{"compound": "fcc Al symmetric tilt Σ5 (210)/[001] GB with Ni solute", "system": "most stable site, one solute atom per 0.89 nm²", "method": "DFT (r2SCAN)", "remark": "may depend on the cell's size", "distance from the Ni solute to the nearest Al atom [Å]": 2.39, "nickel solute atomic volume from Voronoi analysis [Å^3]": 12.4}